Formula & Space group & Functional & Remark & Magnetic moment per atom [μ_B/atom] \\
\hline
Nb1 Ru1 S4 & C2/m & r²SCAN & - & 0.00 \\
Al1 Ir1 K1 Mg1 O6 & P312 & r2SCAN+rVV10 & the magnetic order is undecided & 0.00 \\